Calculated properties

Formula & System & Functional & Remark & Result \\
\hline
a-InGaZnO₄ with OH coverage of 6.9 nm⁻² & F atom (bonded to Si, and to In of the surface) of intact adsorbed SiF4, surface coverage 0.86 nm⁻² & HSE06 ΔSCF on r2SCAN+rVV10 geometries & not checked against measurements; one small patch, and a learned potential made the glass; the surface is metastable, as it has a lower form; a bond of the surface opens & core-level F 1s binding-energy shift (relative to F bonded to Si in gaseous SiF4) -4.20 eV \\
amorphous SiO2 with 4.1 OH per nm², carrying the product of O-H* + Mo(PhEt)2 → O-Mo(PhEt)(PhEt·H)* & reaction Mo(PhEt)(PhEt·H)* + H2 → MoH(PhEt)(PhEt·H)* + H* (with that H on an atom that held the fragment), 1.45 nm² surface unit cell, gas-phase pressure of 10 Pa & transition-state theory on ωB97M-V//r2SCAN+rVV10 & not checked against measurements; a lower path may exist; a structure isn't fully relaxed; one patch of a glass that a learned potential made; the precursor's own reaction is doubtful; the saddle covers only part of the step; the slab has a lower form & Arrhenius activation energy of the reaction from the adsorbed state (250 °C) 1.12 eV; log10 of the rate constant of the reaction from the adsorbed state in s⁻¹ (250 °C) 0.5; log10 of the forward rate per site in s⁻¹, ignoring the reverse reaction (250 °C) -7.1 \\
amorphous HfO₂ with 6.7×10¹⁴ OH/cm² & reaction O-H* + HfCpCl3 → O-HfCl3* + CpH (HfCpCl3 = trichloro(cyclopentadienyl)hafnium) at a full inhibitor layer of (dimethylamino)trimethylsilane (bound by SiMe3(NMe2) + H* → SiC3H9* + C2H7N; 2.5 per nm²), cell footprint 1.19 nm² & r2SCAN+rVV10 & one patch of a glass that a learned potential made & reacting H-C distance at the transition state 1.36 Å; reacting Hf-O distance at the transition state 2.19 Å; reacting O-H distance at the transition state 1.32 Å; reacting Hf-C distance at the transition state (shortest of 5) 2.60 Å; reacting Hf-C distance at the transition state (longest of 5) 2.67 Å \\